[PBE+D3(BJ)] orthorhombic P5Zr (space group #63): volume per atom = 16 Å^3/atom
[PET-MAD-S 1.6+D3(BJ) (machine-learned potential)] t-Te, [1-100]–[11-20] shear strain: +0.75%: minimum optical phonon frequency ω_min at the Γ point (imaginary modes negative) = 85.82 1/cm
[HSE06] BiMnSbTe4, 2D sheet, biaxial in-plane strain ε = +2.4%: electron affinity χ = 4.3 eV
[r²SCAN] tetragonal BaF11LiV2 (space group #87): magnetic moment = 0.0 μB/atom